Calculated properties

## tetragonal Fe₂GaB₂ (No. 141)
r2SCAN meta-GGA results
largest atomic moment: 1.56 μB
magnetisation: 0.77 T
size of the spin polarisation at Fermi level: 85 %
lead of parallel spins over the best other order: 46 meV per magnetic atom

## cubic Sr₂ScAsO₆ (No. 225)
r2SCAN meta-GGA results
volume: 11.9 Å³ per atom

## orthorhombic CrAlSb₂ (No. 44), (011) face
r²SCAN+rVV10 results
surface energy: 0.85 J/m²

## BaAg2GeS4 (I222)
r2SCAN meta-GGA results
density: 4.80 g/cm³
cohesive energy: 3.85 eV/atom
observed: BaAg2GeS4 (tetragonal, I-42m): density 4.93 g/cm³ (calculated from X-ray cell)